{"compound": "HfV2O6", "space_group": "Pmn21", "method": "r2SCAN+U", "maximum magnetic moment on an individual atom [μ_B]": 0.81, "magnetization [T]": 0.24, "energy of the lowest non-ferromagnetic order relative to the ferromagnetic state [meV per magnetic atom]": 12}